Calculated properties

Task: estimate the HSE06 hybrid DFT result for the (V_O + H) complex near the SiO₂/Si₀.₇₅Ge₀.₂₅(001) interface with Si₀.₇₅Ge₀.₂₅ coherently strained to Si (5.6 Å deep in a-SiO₂, measured from interface 1) (remark: one site in one model; this method missed its lab check).
Answer: a_iso (29Si, atom with the most spin, q = 0) -1269.2 MHz

Task: estimate the r2SCAN on r2SCAN+rVV10 geometries result for the reaction Si-CH3 + CH3OH → Si-OCH3 + CH4 of one molecule with one Si-CH3 bond in amorphous SiC:H with a hydrogen content of 42 at.% (simulation cell Si₄₀C₄₄H₆₀) (bond length 1.89 Å, site chosen for a low product, attacked atom Si (4 C), leaving atom C (3 H, 1 Si, at 104°, 109° and 122° to the bond)) (remark: the same calculation in r2SCAN+rVV10 missed its lab check on reaction energies; the glass is a bond-switching model).
Answer: reaction energy ΔE (from the isolated molecule and bare glass, byproduct released as gas, negative if favorable) -1.39 eV

Task: estimate the harmonic transition-state theory on RPBE//rev-vdW-DF2 result for the loss of one I atom from adsorbed CH₃CH₂I to the Mo(110) surface, leaving C₂H₅* and I*, at a N(CH₃)₂ precoverage of 4.5 per nm² (supercell area of 1.12 nm²) (remark: the layer rearranges into a higher form than its reference, and a lower one may exist; the barrier may be too low, as DFT didn't follow the whole path).
Answer: log10 of the reverse rate constant in s⁻¹ at 300 °C, per site at unit coverages 7.6

Task: estimate the r2SCAN with a full core hole result for an O atom (neighbours Ga at 1.83 Å (which has 4 O), Zn at 1.98 Å (5 O), In at 2.14 Å (6 O), Zn at 2.35 Å (5 O)) in amorphous 5:1:6 indium-gallium-zinc oxide (defect-free, melt-quenched sample 5, broadened by 1 eV, energy scale aligned to the experimental peak of ZnO) (remark: such values missed their lab check; a learned potential made the glass).
Answer: oxygen K-edge XAS onset (0.25 Mb cross-section threshold) 532.17 eV, centroid energy of the O K-edge absorption spectrum between 528 and 548 eV 538.49 eV, photon energy of the 1st of 2 absorption maxima at the oxygen K edge 535.3 eV and position of the 2nd of 2 oxygen K-edge absorption peaks 537.8 eV

Task: estimate the HSE06 hybrid DFT result for the Al_Si–Al_Si pair in sinoite (Si₂N₂O) (charge -1, spin 1/2, about C1 symmetry, nucleus: N with 1 Si at 1.73 Å and 2 Al at 1.87 to 1.88 Å, with the most spin).
Answer: ¹⁴N isotropic hyperfine coupling constant 22.8 MHz, ¹⁴N anisotropic hyperfine constant b (A∥ = a + 2b) 38.4 MHz, e²Qq/h (¹⁴N) 5.60 MHz, quadrupole asymmetry parameter 0.31, net spin within the atom's Voronoi cell 0.840 electrons and PAW-sphere s spin population of the atom 0.019 electrons

Q: What does r2SCAN on r2SCAN+rVV10 geometries give for the reaction C=C + HCl → C(Cl)-CH of one molecule with one C=C bond in hydrogenated amorphous carbon with 36 atomic percent hydrogen (simulated as C₉₆H₅₄) (at one 1.34 Å bond picked for a low transition state, with the attacked C bonded to 3 C, and the double bond's other C to 1 H and 2 C at angles of 119° and 126° to the bond) (remark: not checked against measurements; the glass is a bond-switching model)?
A: The pre-reaction complex (PRC) formation energy from the free gas molecule and the empty glass host is 0.06 eV.

Task: estimate the r2SCAN ΔSCF result for an O atom (neighbours Ga at 1.83 Å (which has 4 O), In at 2.06 Å (5 O), In at 2.26 Å (5 O); 3.36 Å from the defect) at an O vacancy with one H 3.7 Å away (charge -1; as H on metal; the missing O was bonded to 1 In and 2 Ga; the metals nearest to the vacant site are In at 1.5 Å, In at 2.0 Å, In at 2.4 Å, In at 3.3 Å and Ga at 3.3 Å) in non-crystalline In-Ga oxide of metal composition In:Ga = 1:1 (remark: not checked against measurements; a learned potential made the glass; it may ionize in a larger cell; metals trap two of the electrons, and in HSE06 such forms are almost never as stable as charge +1; without the cell's charged background, about 0.2 eV higher per unit of positive charge).
Answer: O 1s XPS binding energy shift vs. the mean over O atoms in the defect-free film -0.37 eV

Q: What does PBEsol ΔSCF on r2SCAN+rVV10 geometries give for a Ge atom (in Cl3Ge; bonded to 3 Cl, and to Si of the surface) of reacted GeCl4 (split into Cl3Ge (on Si) and Cl (on Si)) on Si(100)-(2×1), with one OH and one H on each dimer, and every OH on the same side of the row (coverage 0.85 per nm²) (remark: its lab check passed, but had no case like this; the surface is metastable, as it has a lower form; includes a rearrangement of the slab; a 3p hole stands in for the 3d one; other products may be lower)?
A: The binding energy Eb of the germanium 3d5/2 level with respect to the vacuum level of the surface without adsorbates (calibrated to one measured line) is 35.86 eV.

Q: What does RPBE ΔSCF on r2SCAN+rVV10 geometries give for a Cl atom (bonded to Mo, and to Pt of the surface; Cl-Mo 2.37 Å, Cl-surface Pt 2.53 Å) of intact adsorbed MoO2Cl2 on clean Pt(111) (coverage 0.94 × 10¹⁴ cm⁻²) (remark: not checked against measurements; partly dissociated, with a bond stretched by over 18%)?
A: The Cl 2p3/2 binding energy shift relative to Cl bonded to Mo in gas-phase MoO₂Cl₂ (work function of the adsorbate-free surface added) is -2.68 eV.

Q: What does r2SCAN meta-GGA give for PtAl2 (space group Fm-3m) (fluorite-type structure, under a constant hydrostatic pressure of 4 GPa, in tension along [100], other stresses relaxed, stress and strain counted from the hydrostatic state) (remark: past the first instability in r2SCAN)?
A: The true tensile stress at 25% strain is 22.3 GPa, the true tensile stress at 27.5% strain is 24.9 GPa, the true tensile stress at 30% strain is 27.5 GPa, the true tensile stress at 32.5% strain is 30.4 GPa, the true tensile stress at 35% strain is 33.0 GPa and the true tensile stress at 37.5% strain is 35.3 GPa.

Q: What does r2SCAN+rVV10 give for a bilayer of H-WSeTe (Se-W-Te from the bottom) in AbA BcB stacking (stacking notation starts at the bottom, capitals mark anions)?
A: The vdW gap d_vdW (atomic plane to atomic plane) is 3.402 Å, the rigid-layer shear mode frequency is 13.8 cm⁻¹ and the rigid-layer breathing mode frequency is 23.1 cm⁻¹.

Task: estimate the HSE06//r2SCAN+rVV10 result for reconstructed SrO-terminated tetragonal SrTiO₃(001) after hydroxylation, with bridging OH on two Sr and lattice OH, carrying 3.3 adsorbed HF per nm² (1.21 nm² supercell).
Answer: shift of the vacuum level from the unmodified surface, relative to the potential deep in the slab 0.60 eV

Task: estimate the binary-encounter-Bethe (BEB) theory on Hartree-Fock orbitals with an ωB97M-V threshold result for gaseous SiMeEt (name: ethyl(methyl)silicon) (remark: this method missed its lab check).
Answer: maximum total electron ionization cross section σ_max 12.4 Å²

Q: What does RPBE ΔSCF on r2SCAN+rVV10 geometries give for a W atom (bonded to O and 4 Cl, and to N of the surface) of intact adsorbed WOCl4 on bare TiN(100) surface (coverage 0.86 × 10¹⁴ cm⁻²) (remark: not checked against measurements; less sure for a transition metal in a compound)?
A: The W 4f7/2 CLS after adding the surface's pre-adsorption work function (ref. W bonded to O and 4 Cl in WOCl₄ gas) is -6.89 eV.

Q: What does r2SCAN ΔSCF on r2SCAN+rVV10 geometries give for an N atom (in C11H25HfN3; bonded to H, 2 C and Hf) of reacted HfCp(NMe2)3 (turned into C11H25HfN3 (with H2 from the slab, on O)) on OH-terminated β-Ga₂O₃(010) with 5.8 terminal and 5.8 bridging hydroxyls per nm² (coverage 0.73 × 10¹⁴ cm⁻²) (remark: not checked against measurements; other products may be lower)?
A: The N 1s core-level shift (CLS) vs. N bonded to 2 C and Hf in gas-phase CpHf(NMe2)3, averaged over 3 such atoms is 2.77 eV, the initial-state effect on the N 1s CLBE shift, referenced to N bonded to 2 C and Hf in HfCp(NMe2)3 vapor, mean over 3 such atoms is 2.92 eV and the ΔEFS, final-state part of the N 1s CLS referenced to N bound to 2 C and Hf in gaseous CpHf(NMe2)3, mean of 3 such atoms is -0.15 eV.

Task: estimate the r2SCAN+rVV10 result for the band of the torsion of OH bonded to Mo (the lower in wavenumber of 2 such; one mode per cell) at the reacting site after the step O-MoCl3(OH)* + H2O → O-MoCl2(OH)2* + HCl (earlier: MoCl5 binds at O-H and loses Cl as HCl, then H2O replaces the grafted group's Cl with OH, releasing HCl) on α-cristobalite SiO₂(101) surface with 4.9 single silanol groups per nm² (1.6 nm² surface cell) (remark: not checked against measurements; the product may have lower forms).
Answer: IR intensity per cell from the dynamic dipole normal to the surface 47 km/mol

Task: estimate the optB88-vdW//rev-vdW-DF2 result for SiHI₂ adsorbed on Si-terminated CoSi₂(111) precovered with 9.0 Cl per nm² (supercell area of 1.12 nm²) (remark: the same calculation in rev-vdW-DF2 missed its lab check on clean surfaces; an adsorbed state may be short-lived; may include a further rebuilding of the surface).
Answer: adsorption energy penalty vs. the clean surface (positive = weaker binding) 2.42 eV

Task: estimate the RPBE result for In_5 cluster on the clean TiC(100) surface (most favorable adsorption geometry found, cluster unreacted with the surface) (remark: the same calculation in r2SCAN+rVV10 missed its lab check; a larger cell may hold a lower, longer shape).
Answer: cluster binding energy per atom vs. separated adatoms on the surface (positive = bound) 0.28 eV, E_(N−1) + E1 − EN (adsorbed clusters and isolated adatom) 0.51 eV, average energy per atom needed to remove all atoms of the cluster from the surface to vacuum as free atoms 1.91 eV and binding energy relative to separate adsorbed clusters of 3 and 2 atoms (positive if bound) 1.00 eV

Task: estimate the r2SCAN meta-GGA result for the 42 In atoms in amorphous 3:1:1 indium-gallium-zinc oxide (no defects, quench #7) (remark: not checked against measurements; a learned potential made the glass).
Answer: mean initial-state 1s binding energy of the 16 In atoms bound to 5 O minus that of all In atoms 0.09 eV and mean initial-state 1s binding energy of the 24 In atoms bound to 6 O minus that of all In atoms -0.09 eV

Q: What does r2SCAN meta-GGA give for an O atom (bonded to 1 Ga and 2 Zn at 1.84 to 1.92 Å) in non-crystalline Ga-Zn oxide of metal composition Ga:Zn = 1:1 (no defects, quench #4) (remark: such values missed their lab check; a learned potential made the glass)?
A: The ¹⁷O QCC (C_Q) is 4.96 MHz and the η (EFG) is 0.70.

Q: What does r2SCAN meta-GGA give for Sn-doped wurtzite ZnO with Sn on 4.17% of cation sites and charge-compensating vacancies on 4.17% of cation sites (fully relaxed, one Zn₄₄Sn₂O₄₈ SQS, uniform switching through the layered hexagonal (P6_3/mmc) structure) (remark: the same calculation in r2SCAN+rVV10 missed its lab check; real films switch at far lower fields)?
A: The homogeneous-switching coercive field from the path's steepest slope, forward is 10.9 MV/cm and the backward intrinsic coercive field (maximum-slope estimate from the switching path) is 11.9 MV/cm.

Task: estimate the TASK result for V_Ge near the SiO₂/Ge(001) interface (3.4 Å on the Ge side of interface 1, site bonded to 4 Ge atoms) (remark: one site in one model; one charge is only metastable; not converged with the cell's size; the same calculation in HSE06 missed its lab check).
Answer: Et − Ev (-2/-3), Ge 0.79 eV and Et − Ev (-3/-4), Ge 1.12 eV

Q: What does PBEsol (partly with r2SCAN force constants) + T-matrix and Boltzmann transport give for the point defect As_Zn in cubic ZnSe (q = +1, defect density 1×10²⁰ cm⁻³, without phonon-carrier scattering) (remark: the same calculation in r2SCAN missed its lab check on dopants that give free carriers; the defect's scattering is probably a little low; from a small supercell, whose images affect the defect strongly)?
A: The mean phonon scattering rate at 0.5 THz due solely to defect-induced IFC changes is 0.36 ns⁻¹, the mean phonon scattering rate at 1 THz due solely to defect-induced IFC changes is 13 ns⁻¹, the mean phonon scattering rate at 1.5 THz due solely to defect-induced IFC changes is 98 ns⁻¹, the mean phonon scattering rate at 2 THz due solely to defect-induced IFC changes is 40 ns⁻¹ and the mean phonon scattering rate at 3 THz due solely to defect-induced IFC changes is 12 ns⁻¹.

Q: What does TASK give for a Si vacancy with added H near the interface of HfO2/SiO2 on Si(001) (3.0 Å beneath the top (001) surface of Si in contact with SiO₂, interface 1) (remark: one site in one model; one charge is only metastable; the same calculation in HSE06 missed its lab check)?
A: The Et − Ev (-1/-2), Si is 1.29 eV.

Q: What does r2SCAN molecular dynamics give for one impact of a neutral 35 eV Ar atom on clean Si₀.₅Ge₀.₅(100) with the p(2×2) buckled-dimer reconstruction (along the normal, targeting a point 0.1 Å from the highest Si, on a line 0.10 Å from Si 0.9 Å under the top and 1.97 Å from Ge 3.1 Å under the top, slab at 0 K, depths under the host's highest atom (negative = above)) (remark: one trajectory, not a mean)?
A: The slab kinetic energy at 288.4 fs is 6.20 eV.

Task: estimate the dielectric-dependent range-separated hybrid r2SCAN result for W-site Ca in free-standing 2H-WS₂ single layer (remark: depends on the cell's size; such values missed their lab check).
Answer: donor level (0/+) above Ev 0.35 eV, donor level (0/+) below Ec 2.58 eV and defect level ε(+1/0) with respect to the vacuum level -6.08 eV

Q: What does r2SCAN + T-matrix give for P on Hf's site in monoclinic HfO2 (space group P21/c) (charge -1, P relaxed off the site) (remark: not checked against measurements; the defect's scattering is probably a little low; a charged defect's resonance can depend on the cell's size; the host's anharmonic force constants fit less well than usual)?
A: The lowest frequency of resonant phonon scattering, identified from phase shifts, sharp or broad is 4.5 THz.

Q: What does rev-vdW-DF2 give for S diffusion in Ir (bulk) (remark: the same calculation in r2SCAN missed its lab check)?
A: The activation enthalpy of diffusion, including any defect formation enthalpy is 2.87 eV.

Q: What does rev-vdW-DF2//r2SCAN+rVV10 give for the removal of one surface atom as YBr3(g) on initially bare bixbyite-type Y₂O₃(111) after O → 2 Br exchange at 4.6 O sites per nm² (1.94 nm² supercell) (remark: not checked against measurements; a rebuilt layer, which a real surface needn't reach; an upper bound)?
A: The lowest removal energy found among the sites, with any ligands supplied by the surface is 2.39 eV.

Q: What does r2SCAN meta-GGA give for interstitial H in BN (space group F-43m) (net spin 0 μB at charge +1 and 1 μB at charge 0) (remark: this method missed its lab check)?
A: The donor level (0/+) above Ev is 3.24 eV and the donor level (0/+) below Ec is 1.75 eV.

Q: What does ωB97X-D3(BJ) give for gaseous Pt(GeH2Cl)Cl(CO)2?
A: The permanent dipole moment is 3.96 D.

Q: What does transition-state theory with Eckart tunneling on PBE0-D3(BJ)//ωB97X-D3(BJ) give for the gas-phase conversion of MoCl₃F₃ to MoCl₄F₂ via protonolysis by HCl with release of HF (remark: the same calculation in ωB97M-V missed its lab check on rates)?
A: The log10(k∞/cm³ molecule⁻¹ s⁻¹) at 100 °C is -24.6, the log10(k∞/cm³ molecule⁻¹ s⁻¹) at 200 °C is -22.3, the log10(k∞/cm³ molecule⁻¹ s⁻¹) at 300 °C is -20.7 and the log10(k∞/cm³ molecule⁻¹ s⁻¹) at 400 °C is -19.6.